HSE06 ΔSCF on r²SCAN geometries gives a Zn atom (neighbours O at 1.93, 1.95, 1.97 and 2.16 Å; nearest metal Zn at 2.98 Å; 2.23 Å from the defect) at interstitial H (charge +1; as a hydroxyl; nearest metals Zn at 2.2 Å, Zn at 2.3 Å, In at 2.7 Å, In at 2.8 Å and Zn at 2.9 Å) in amorphous oxide of In and Zn in the atomic ratio 1:3 (remark: not checked against measurements; a learned potential made the glass; without the cell's charged background, about 0.2 eV higher per unit of positive charge) an E$_{B}$(Zn 2p) − ⟨E$_{B}$(Zn 2p, defect-free film)⟩ of 0.12 eV.

HSE06 ΔSCF on r²SCAN geometries gives a Zn atom (neighbours O at 1.92, 1.99 and 2.06 Å; H at 1.66 Å; nearest metal Zn at 3.21 Å; 1.66 Å from the defect) at an O vacancy holding one H (charge -1; as H on metal; the missing O was bonded to 1 In, 1 Ga and 2 Zn; nearest metals Zn at 1.9 Å, Ga at 1.9 Å, In at 2.3 Å, Zn at 2.4 Å and Ga at 3.5 Å) in low-density a-InGaZnO$_{4}$ (ρ = 5.53 g/cm³) (remark: not checked against measurements; a learned potential made the glass; it may ionize in a larger cell; metals trap two of the electrons, and in HSE06 such forms are almost never as stable as charge +1; without the cell's charged background, about 0.2 eV higher per unit of positive charge) an E$_{B}$(Zn 2p) − ⟨E$_{B}$(Zn 2p, defect-free film)⟩ of -0.13 eV.

r²SCAN ΔSCF gives a Zn atom (neighbours O at 1.85, 1.98 and 2.03 Å; H at 1.69 Å; nearest metal Zn at 2.83 Å; 1.69 Å from the defect) at an O vacancy holding two H (charge +2; as one H on metal and a hydroxyl; the missing O was bonded to 2 In and 2 Zn; nearest metals Zn at 2.0 Å, In at 2.1 Å, In at 2.6 Å, Zn at 3.0 Å and Zn at 3.0 Å) in amorphous In-Zn oxide (In:Zn = 1:2) (remark: not checked against measurements; a learned potential made the glass; without the cell's charged background, about 0.2 eV higher per unit of positive charge) an E$_{B}$(Zn 2p) − ⟨E$_{B}$(Zn 2p, defect-free film)⟩ of 0.39 eV.

r²SCAN ΔSCF gives a Zn atom (neighbours O at 1.91 and 1.93 Å; H at 1.64 Å; nearest metal Zn at 2.57 Å; 1.64 Å from the defect) at an O vacancy holding one H (charge -1; as H on metal; the missing O was bonded to 4 Zn; nearest metals Zn at 1.1 Å, Zn at 1.6 Å, Zn at 2.2 Å, Zn at 3.2 Å and Zn at 3.3 Å) in amorphous In-Ga-Zn oxide (In:Ga:Zn = 1:1:4) (remark: not checked against measurements; a learned potential made the glass; metals trap two of the electrons, and in HSE06 such forms are almost never as stable as charge +1; includes a lasting rearrangement of the glass; without the cell's charged background, about 0.2 eV higher per unit of positive charge) an E$_{B}$(Zn 2p) − ⟨E$_{B}$(Zn 2p, defect-free film)⟩ of 0.28 eV.

HSE06 ΔSCF on r²SCAN geometries predicts that a Zn atom (with a share of the trapped electrons; neighbours O at 1.93, 1.95 and 2.13 Å; nearest metal In at 2.64 Å; 1.68 Å from the defect) at an O vacancy (charge 0; the missing O was bonded to 3 In and 1 Zn; nearest metals Zn at 1.7 Å, In at 2.1 Å, In at 2.1 Å, In at 2.6 Å and In at 3.5 Å) in amorphous In-Ga-Zn oxide (In:Ga:Zn = 2:1:1) (remark: not checked against measurements; a learned potential made the glass) has an E$_{B}$(Zn 2p) − ⟨E$_{B}$(Zn 2p, defect-free film)⟩ of -0.02 eV.

r²SCAN ΔSCF predicts that a Zn atom (neighbours O at 1.92, 1.95 and 1.96 Å; H at 1.63 Å; nearest metal Zn at 2.99 Å; 1.63 Å from the defect) at an O vacancy holding two H (charge +2; as one H on metal and a hydroxyl; the missing O was bonded to 2 Ga and 1 Zn; nearest metals Ga at 1.7 Å, Ga at 2.1 Å, Zn at 2.2 Å, Zn at 3.3 Å and Zn at 3.5 Å) in amorphous Ga-Zn oxide (Ga:Zn = 1:1) (remark: not checked against measurements; a learned potential made the glass; without the cell's charged background, about 0.2 eV higher per unit of positive charge) has an E$_{B}$(Zn 2p) − ⟨E$_{B}$(Zn 2p, defect-free film)⟩ of 0.55 eV.

HSE06 ΔSCF on r²SCAN geometries predicts that a Zn atom (neighbours O at 1.93, 1.95 and 2.04 Å; H at 1.63 Å; nearest metal Zn at 2.88 Å; 1.63 Å from the defect) at an O vacancy holding one H (charge -1; as H on metal; the missing O was bonded to 2 In, 1 Ga and 1 Zn; nearest metals Zn at 1.9 Å, Ga at 2.0 Å, In at 2.1 Å, In at 2.4 Å and Ga at 3.4 Å) in non-crystalline In–Ga–Zn oxide with [In]:[Ga]:[Zn] = 3:1:2 (remark: not checked against measurements; a learned potential made the glass; it may ionize in a larger cell; metals trap two of the electrons, and in HSE06 such forms are almost never as stable as charge +1; without the cell's charged background, about 0.2 eV higher per unit of positive charge) has an E$_{B}$(Zn 2p) − ⟨E$_{B}$(Zn 2p, defect-free film)⟩ of 0.49 eV.

PBEsol ΔSCF on r²SCAN geometries gives a complex of a sulfur substitutional on oxygen and the zinc vacancy in zincite (zinc oxide) (charge -2, atom: Zn with 3 O at 1.98 to 1.99 Å and 1 S at 2.24 Å, 2.2 Å from the defect) (remark: such values missed their lab check, which had only other elements) a binding-energy shift of the Zn 2p photoemission peak from its position in the defect-free material of -0.65 eV.

r²SCAN ΔSCF gives a Zn atom (with a share of the trapped electrons; neighbours O at 1.95, 2.01 and 2.03 Å; nearest metal In at 2.53 Å; 1.66 Å from the defect) at an O vacancy (charge 0; the missing O was bonded to 2 In and 2 Zn; nearest metals Zn at 1.7 Å, In at 2.2 Å, In at 2.6 Å, Zn at 3.0 Å and Ga at 3.1 Å) in non-crystalline In–Ga–Zn oxide with [In]:[Ga]:[Zn] = 1:1:2 (remark: not checked against measurements; a learned potential made the glass) an E$_{B}$(Zn 2p) − ⟨E$_{B}$(Zn 2p, defect-free film)⟩ of -0.22 eV.